Calculated properties

With r2SCAN meta-GGA, we obtain for lithium gadolinium molybdate (LiGdMo<sub>2</sub>O<sub>8</sub>) (P2/c) (remark: the magnetic order is undecided) a net magnetization of 0.0 μB/atom.